First-principles data

Q: What does r2SCAN give for Co5Si2B in I4/mcm?
A: The plasma frequency is 2.73 eV, the rms electron group velocity at E_F is 2.48 ×10⁵ m/s, the ρλ is 18.5 ×10⁻¹⁶ Ω m², the minimum plasma frequency is 2.06 eV, the maximum plasma frequency is 3.73 eV and the electrical resistivity times electron mean free path (ρ·λ) for transport along the best axis is 10.4 ×10⁻¹⁶ Ω m².

Q: What does r2SCAN give for the Y-Sc-Ni compound Y2ScNi in Pnma, no. 62?
A: The plasma frequency is 1.73 eV, the rms electron group velocity at E_F is 1.56 ×10⁵ m/s, the ρλ is 27.9 ×10⁻¹⁶ Ω m², the minimum plasma frequency is 1.47 eV, the maximum plasma frequency is 1.93 eV and the electrical resistivity times electron mean free path (ρ·λ) for transport along the best axis is 22.8 ×10⁻¹⁶ Ω m².